Computed values

Y$_2$PtZrO$_6$ (space group Cm) | HSE06 | theoretical bandgap: 3.2 eV